First-principles data

According to transition-state theory on rev-vdW-DF2//r2SCAN+rVV10 (no better than guessing on published processes), the initial uptake of methoxo(methyl)bis(methylcyclopentadienyl)hafnium with no inhibitor on Si(100)-(2×1) with one OH and one H per dimer, the OH all facing the same side of the row, vs. amorphous SiO₂ having 4.1 OH per nm² (precursor at 10 Pa) (remark: this method missed its lab check on sticking probabilities; first steps on ideal surfaces, not a film's selectivity; one patch of a glass that a learned potential made; the reference surface relaxed to a lower form; the slab has a lower form; this approach missed its lab check on selectivity) has a decadic logarithm of the precursor uptake rate on hydroxylated Si divided by that on SiO₂ at 150 °C of -3.2, a decadic logarithm of the precursor uptake rate on hydroxylated Si divided by that on SiO₂ at 250 °C of -3.3 and a decadic logarithm of the precursor uptake rate on hydroxylated Si divided by that on SiO₂ at 350 °C of -3.0.